Crystal & System & Method & Shortest bond from adsorbate F to surface Hf [Å] & Largest change in C-F bond length on adsorption [Å] \\
\hline
octafluorocyclobutane adsorbed on hydroxylated monoclinic HfO2(-111), with 2.3 terminal OH, 2.3 bridging OH and 2.3 H2O per nm² & molecularly adsorbed at 0.76 per nm² & r2SCAN+rVV10 & 2.69 & 0.022 \\